NaIrTe2 (space group P-3m1) by HSE => incompressibility 52 GPa
Y2S2BrI (space group #25) by HSE06+D3(BJ) => incompressibility 27 GPa
V6SiAs (space group Pm-3) by GGA-PBEsol => incompressibility 210 GPa
LaAgCuAl3 (space group #187) by PET-MAD-S 1.6 (machine-learned potential) => incompressibility 85 GPa
BaSrAs2 (space group #187) by vdW-DF3-opt1 => incompressibility 40 GPa
Hf3TiGe2 (space group #42) by PET-OMat-S (machine-learned potential) => incompressibility 131 GPa
RhPt2Cu (space group #47) by r²SCAN => incompressibility 245 GPa
BaSr2Pb3Se4S2 (space group C2) by PET-MAD-S 1.6 (machine-learned potential) => incompressibility 46 GPa